non-crystalline SiO₂ with 4.1 surface OH per nm², reaction O-H* + O-WCl5* → (O)2WCl4* + HCl (later ligand exchange; following O-H* + WCl6 → O-WCl5* + HCl; the grafted W is bonded to one O of the surface), surface supercell of 1.45 nm² | RPBE//r2SCAN+rVV10 (remark: r2SCAN+rVV10 missed its lab check on barriers; may be largely strain; one patch of a glass that a learned potential made) | energy barrier 1.98 eV | energy barrier of the reverse surface reaction, from adsorbed products 1.47 eV